LDA run on MoVS4 [P-3m1] finished: DOS within ~0.4 eV of E_F = 0.361 states/eV per atom, spin polarization ratio near the Fermi energy = -7.82 %, maximum site-projected spin moment = 0.351 μ_B
GGA-PBEsol run on HfZr3O8 [P-42m], -3% biaxial strain in the (110) plane (remark: without LO-TO splitting) finished: highest Γ-point phonon frequency = 728 cm⁻¹
GFN1-xTB (tight binding) run on SnSi4Ge5 [I-4m2] (remark: doubtful: the gap is so narrow that the bands may be inverted) finished: m_e* = 0.24 m0
MACE-MPA-0 (machine-learned potential) run on Ba2RuSnO6 [P4/mmm] finished: C44 = 75.92 GPa
PET-MAD-S 1.6 (machine-learned potential) run on Sc2TaSbN4 [P-6m2] finished: mean atomic volume = 12 Å^3/atom
GGA-PBE run on TaMoC2 [P-6m2] finished: ΔE_f = -0.2 eV per atom
GGA-PBE run on HfV5N6 [P-6m2] finished: calculated VBM–CBM gap = 0.0 eV
GGA-PBE run on Li2TaNbO6 [R-3], at 8 GPa finished: calculated minimum vertical band gap = 3.151 eV